Within PET-MAD-S 1.6 (machine-learned potential), RbRhTe2 (R-3m) is found to have a lowest zone-center optical phonon frequency (negative if imaginary) of 64.00 cm⁻¹.
Sc2Ni2Sn (Cmmm) was studied in DFT-PBEsol, where its N(E) within ~0.2 eV of EF equals 0.660 states/eV per atom.
orthorhombic VSi2 (vanadium disilicide) (Fddd, no. 70) (-1.5% biaxial strain in the (100) plane) was studied in DFT-PBEsol, where its computed E_gap equals 0.00 eV. In the lab, unstrained VSi2 (P6222) shows a band gap of 0 eV (a metal, no gap).
Mg2GaBiO6 (R3) was studied in DFT-PBEsol, where its electron effective mass equals 0.33 m_0.